[rev-vdW-DF2] B2 AlCo in Pm-3m: near-Fermi-level density of states (DOS, window half-width ≈ 0.2 eV) = 0.436 states/eV per atom, mean carrier speed at the Fermi energy = 3.148 10⁵ m/s
[DFT-PBE] CoRu3 in Immm: near-Fermi-level density of states (DOS, window half-width ≈ 0.2 eV) = 1.387 states/eV per atom, mean carrier speed at the Fermi energy = 2.785 10⁵ m/s, electron spin polarization in an energy window around EF = -21.31 %, largest on-site spin moment = 0.962 μB
[WC] Nb2WMo in Pmm2, at 8 GPa: near-Fermi-level density of states (DOS, window half-width ≈ 0.2 eV) = 0.561 states/eV per atom
[DFT-PBE] NiTiGeSi in Pm, +1.6% biaxial strain in the (001) plane, other dimensions held: near-Fermi-level density of states (DOS, window half-width ≈ 0.2 eV) = 0.628 states/eV per atom, total energy per atom referenced to zero strain = 6.247 meV/atom, mean biaxial stress (tension positive) = 4.089 GPa
[DFT-PBE] LaMnFeGe2 in I-4m2 (remark: doubtful): near-Fermi-level density of states (DOS, window half-width ≈ 0.2 eV) = 0.543 states/eV per atom, electron spin polarization in an energy window around EF = 26.88 %, largest on-site spin moment = 2.824 μB
[LAK] ordered Si0.5Ge0.5 in R-3m, on the lattice of SiSn (remark: doubtful): near-Fermi-level density of states (DOS, window half-width ≈ 0.2 eV) = 0.009 states/eV per atom
[DFT-PBE] Bi4MoFeCa2 in P-4m2, at 6 GPa: near-Fermi-level density of states (DOS, window half-width ≈ 0.2 eV) = 0.578 states/eV per atom, electron spin polarization in an energy window around EF = -14.94 %, largest on-site spin moment = 2.369 μB
[vdW-DF-cx] Ta2CN in Imm2: near-Fermi-level density of states (DOS, window half-width ≈ 0.2 eV) = 0.532 states/eV per atom, mean carrier speed at the Fermi energy = 3.436 10⁵ m/s